Computed values

| Formula | Space group | Theory | Result |
|---|---|---|---|
| hafnium tantalum nitride HfTa<sub>2</sub>N | #129 | r2SCAN | field gradient Vzz (Hf) -20.9 ×10²¹ V/m²; field gradient's asymmetry (Hf) 0.00; quadrupole coupling size (Hf) 1705 MHz; highest NQR line (Hf) 365 MHz; field gradient Vzz (N) -2.30 ×10²¹ V/m²; field gradient's asymmetry (N) 0.00 |
| K2TlF3 | C2/m | r2SCAN | hole mass (at 2° from a) 2.6 m_e; hole mass (along b) 2.7 m_e |
| Sr-Al compound SrAl<sub>8</sub> | #139 | r2SCAN | absorption of a small sphere in water (400 to 700 nm) 5.9 μm²/μm³; absorption of a small sphere in water (700 to 1350 nm) 1.9 μm²/μm³ |
| Ca-Ir-Zn-Ga compound Ca<sub>2</sub>Ir<sub>4</sub>ZnGa<sub>3</sub> | #115 | r2SCAN | reflectance (450 nm) 56 %; reflectance (550 nm) 57 %; reflectance (633 nm) 59 %; reflectance (650 nm) 59 % |
| Ti3Rh4Cu | P4/mmm | r2SCAN | resistivity times mean free path along worst axis 18.4 ×10⁻¹⁶ Ω m² |
| Fe-Pd-Cu compound Fe<sub>3</sub>Pd<sub>4</sub>Cu | #123 | r2SCAN | absorption of a small sphere in water (400 to 700 nm) 15 μm²/μm³; absorption of a small sphere in water (700 to 1350 nm) 4.9 μm²/μm³ |
| Ag<sub>3</sub>OsBr<sub>2</sub>F<sub>6</sub> | #12 | r2SCAN shifted to the HSE06 gap | calculated onset above band gap 0.09 eV; onset of direct absorption at 10 per μm 2.36 eV; direct absorption at 589 nm 2.7 per μm; efficiency of an ideal solar cell 0.5 μm thick by direct absorption 19.5 % |
| Nb-Ag-Ga compound NbAgGa<sub>2</sub> | #123 | r2SCAN | electrons per atom (filled shells, Nb 4d) 4.6; band centre from the Fermi level (filled shells, Nb 4d) -2.39 eV; electrons per atom (filled shells, Ag 4d) 9.7; band centre from the Fermi level (filled shells, Ag 4d) -5.70 eV; electrons per atom (filled shells, Ga 4s) 1.1; band centre from the Fermi level (filled shells, Ga 4s) -7.16 eV |
| Ba<sub>8</sub>As<sub>5</sub>H | #82 | r2SCAN+rVV10 | electrons per atom (filled shells, Ba 5p) 6.0; band centre from the valence band top (filled shells, Ba 5p) -13.17 eV; electrons per atom (filled shells, As 4s) 1.8; band centre from the valence band top (filled shells, As 4s) -8.73 eV; electrons per atom (filled shells, As 4p) 5.0; band centre from the valence band top (filled shells, As 4p) -0.81 eV |
| rubidium yttrium neptunium oxide Rb<sub>4</sub>YNp<sub>3</sub>O<sub>12</sub> | #229 | r2SCAN | magnetisation 0.073 T |
| lead yttrium plutonium oxide PbYPuO<sub>6</sub> | #163 | r2SCAN+U | mean Bader charge (Pb) 1.53 e; mean Bader charge (Y) 2.24 e; mean Bader charge (Pu) 2.73 e; mean Bader charge (O) -1.08 e |
| C<sub>16</sub>H<sub>20</sub>NiO<sub>10</sub> | #2 | HSE06 | calculated band gap 3.58 eV |
| barium cobalt niobium oxide Ba<sub>2</sub>CoNbO<sub>6</sub> | #139 | r2SCAN+U | electron mass (in the ab plane) 4.8 m_e; electron mass (along c) 2.4 m_e |
| lithium lanthanum gadolinium fluoride Li<sub>2</sub>LaGdF<sub>8</sub> | #82 | r2SCAN | magnetic moment 0.58 μB per atom |
| lanthanum yttrium germanide LaYGe | #139 | r2SCAN | electrons per atom (filled shells, Ge 4s) 1.4; band centre from the Fermi level (filled shells, Ge 4s) -8.03 eV; electrons per atom (filled shells, Ge 4p) 3.2; band centre from the Fermi level (filled shells, Ge 4p) -1.83 eV |
| calcium neptunium nitride Ca<sub>2</sub>NpN<sub>3</sub> | #12 | r2SCAN | calculated band gap 0.00 eV |